Crystal & Case & Theory & Remark & Solute-induced change in the work of separation per solute atom in the Rice-Wang model, solute on the TiN side after fracture (negative = embrittling) [eV] & Solute effect on work of separation, ΔW$_{sep}$ per unit area, solute on the TiN cleavage surface [J/m²] \\
\hline
P substituting for Cu at the coincidence interface of Al-terminated θ-CuAl2(001) with TiN(001) & A = 0.72 nm² per solute, coincidence lattice of 1:4 surface meshes, azimuthal rotation 0°, TiN strained by 0.3% and 0.3% & r2SCAN & this method missed its lab check; an idealized interface, with no sites tried inside the TiN & 0.23 & 0.05 \\